Simulation summary

Q: What does DFT-r2SCAN give for BaH2 (space group P4/nmm)?
A: The D_calc is 4.11 g/cm^3, the energy above the convex hull of competing phases is 23 meV atom⁻¹ and the atomization energy per atom is 2.85 eV/atom.
In experiments on BaH2 (Pnma), the density is 4.21 g/cm³ (273 K, printed as specific gravity).